Formula; Space group; System; Functional; Remark; Result
Fe3NiB2; Fmm2; -; r²SCAN + SOC; -; "MAE density 0.072 MJ/m³; magnetocrystalline anisotropy energy 0.0081 meV per magnetic atom"
Mg3HgO4; Cmmm; Gd on Hg's site, in equilibrium with the phases into which the crystal would decompose; r²SCAN with HSE06 band edges; further charges may be stable; formation energy with the Fermi level at midgap 0.18 eV
HfSiSe; P4/nmm; electrons; HSE06 + SOC; -; "absolute Seebeck coefficient S(T = 600 K) at doping level N = 1e+18 cm⁻³ -4 μV K⁻¹; absolute Seebeck coefficient S(T = 600 K) at doping level N = 1e+19 cm⁻³ -4 μV K⁻¹; absolute Seebeck coefficient S(T = 600 K) at doping level N = 1e+20 cm⁻³ -4 μV K⁻¹; absolute Seebeck coefficient S(T = 600 K) at doping level N = 1e+21 cm⁻³ -1 μV K⁻¹"
CsF3OV; Pbam; at 300 K; r²SCAN+U; -; "phonon thermal conductivity κph in grains of size 100 nm 1.2 W/(m K); lattice thermal diffusivity (D_lat) 0.62 mm²/s; anharmonic phonon linewidth as a percentage of phonon frequency (weighted by heat capacity) 4.7"
AuCrPd6; P4/mmm; -; DFT-r2SCAN; -; "unsigned quadrupole coupling constant (QCC) of Au 30.9 MHz; highest ν_NQR(Au) 15.4 MHz"
GaS5Sr2Ti; Cmc2_1; -; DFT-r2SCAN; -; Curie–Weiss θ 2.7 K
Al2NSc6; Fm-3m; -; DFT-r2SCAN; -; "phonon free energy Fph(50 K) 42 meV atom⁻¹; phonon free energy Fph(100 K) 40 meV atom⁻¹; phonon free energy Fph(200 K) 27 meV atom⁻¹; phonon free energy Fph(298 K) 4 meV atom⁻¹; phonon free energy Fph(600 K) -107 meV atom⁻¹; phonon free energy Fph(1000 K) -313 meV atom⁻¹"
Ni2Pt; Immm; -; DFT-r2SCAN; -; "(Vxx − Vyy)/Vzz at the Ni site 0.44; main component Vzz of the EFG tensor at Pt -8.36 ×10²¹ V/m²; (Vxx − Vyy)/Vzz at the Pt site 0.62"
NiPt2Sn4; R-3m; -; DFT-r2SCAN; -; "main component Vzz of the EFG tensor at Pt -9.47 ×10²¹ V/m²; (Vxx − Vyy)/Vzz at the Pt site 0.00"
P4/nmm BiOF(001) on Fm-3m SrS(100); -; -; r²SCAN+rVV10 with HSE06 band edges; this method missed its lab check; conduction-band offset (BiOF minus SrS) -1.62 eV
CsIrHF6; P1; -; DFT-r2SCAN; -; "main component Vzz of the EFG tensor at Ir -30.0 ×10²¹ V/m²; (Vxx − Vyy)/Vzz at the Ir site 0.69"
Ba6PtAgAu; P-31c; 197Au Mössbauer spectrum; DFT-r2SCAN; -; QS(Au) -0.05 mm/s
CrLaSi2; Cmcm; -; r²SCAN + SOC; -; "Cr orbital moment for magnetization along the b axis -0.015 Bohr magnetons; orbital magnetic moment of lanthanum with spins along the a axis -0.004 Bohr magnetons; orbital magnetic moment of chromium with spins along the a axis -0.017 Bohr magnetons"
Ni5Ir; P-62m; 193Ir Mössbauer spectrum; DFT-r2SCAN; -; QS(Ir) 0.04 mm/s
RbBiCr4O14; P21/c; Sn on Bi's site, in equilibrium with the phases into which the crystal would decompose; r²SCAN with HSE06 band edges; -; formation energy with the Fermi level at midgap 0.98 eV
Ca3Ni4Sn4; I-43m; -; DFT-r2SCAN; -; universal elastic anisotropy (AU) 0.55